First-principles data

orthorhombic Ca₂MnPt₂ (space group Immm, #71) was studied in DFT-r2SCAN, where its formation energy equals -0.86 eV/atom.
Within DFT-r2SCAN, orthorhombic SrRhSi₂ (space group Cmcm, #63) is found to have a formation energy of -0.72 eV/atom.
NbSbO4 (space group P-1) was studied in DFT-r2SCAN, where its formation energy equals -2.27 eV/atom.
Within DFT-PBEsol, tetragonal NbSiSb (space group P4/nmm, #129) is found to have a formation energy of -0.52 eV/atom.
Within r²SCAN+rVV10, tetragonal VPt₈ (space group I4/mmm, #139) is found to have a formation energy of -0.29 eV/atom.
Within DFT-r2SCAN, trigonal CaCd₄S₅ (space group P3m1, #156) is found to have a formation energy of -1.06 eV/atom.
Within DFT-r2SCAN, orthorhombic Ti₃VC₂ (space group Imma, #74) is found to have a formation energy of -0.69 eV/atom.
orthorhombic Rb₂ZnAlF₇ (space group Imma, #74) was studied in DFT-r2SCAN, where its formation energy equals -3.25 eV/atom.
Within r²SCAN+rVV10, NaNi2In9 (space group P6/mmm) is found to have a formation energy of -0.14 eV/atom.
triclinic Li₂Sr₃Bi₄O₁₂ (space group P1, #1) (without spin polarization) was studied in DFT-r2SCAN, where its formation energy equals -1.86 eV/atom.
Within r²SCAN+rVV10, tetragonal Ag₄Cd (space group I4/m, #87) is found to have a formation energy of -0.05 eV/atom.
tetragonal TbMn₂Ge₂ (space group I4/mmm, #139) was studied in DFT-r2SCAN, where its formation energy equals -0.60 eV/atom.